DFT results

* gaseous S(OtBu)2⁻, doublet, anion of: bis(tert-butoxo)sulfur: ωB97X-D3(BJ) Hirshfeld charge on S -0.08 e, Hirshfeld charge on each tert-butoxo ligand -0.46 e, net Hirshfeld spin population at the S site 0.62, Hirshfeld spin population on each tert-butoxo ligand 0.19